Within PET-MAD-S 1.6 (machine-learned potential), a neutral aluminum antisite on the magnesium site (AlMg) (site 1 of 2) in hexagonal Mg3AlB8 (magnesium aluminum boride) [P6/mmm, No. 191] (48-atom cell, from the pure elements) is found to have a formation energy of 0.07 eV.
A neutral oxygen-site vacancy (VO) (next to 1 As) in stillwellite-type BaBAsO5 (24-atom cell, from the pure elements) was studied in HSE06, where its formation energy equals 2.09 eV.
Within PBEsol, a neutral gold antisite on the indium site (AuIn) in cubic intermetallic Au3In4 [I-43d, No. 220] (28-atom cell, Au-rich) is found to have a formation energy of 0.05 eV.
Within r2SCAN, a neutral niobium-site vacancy (VNb) (15-fold site) in monoclinic intermetallic Nb5GaSn2 [C2/c, No. 15] (32-atom cell, from the pure elements) is found to have a formation energy of 2.28 eV.
A neutral Mg vacancy in MgAc2O4 [I4/mmm] (35-atom cell, from the pure elements) was studied in PBEsol, where its formation energy equals 7.95 eV.
Within PBEsol, a neutral Cu vacancy in Pd2CuSn [P4/mmm] (32-atom cell, from the pure elements) is found to have a formation energy of 0.50 eV.
A neutral vanadium-site vacancy (v_V) in rhombohedral AgVF6 (silver vanadium fluoride) [R-3, No. 148] (32-atom cell, from the pure elements) was studied in WC (remark: doubtful: it includes the strain energy of another functional's geometry), where its formation energy equals 14.21 eV.
A neutral selenium antisite on the tellurium site (SeTe) (site 2 of 4) in monoclinic ordered HfS0.25Se0.75Te [Pm, No. 6] (24-atom cell, from the pure elements) was studied in SevenNet-0+D3(BJ) (machine-learned potential), where its formation energy equals -0.84 eV.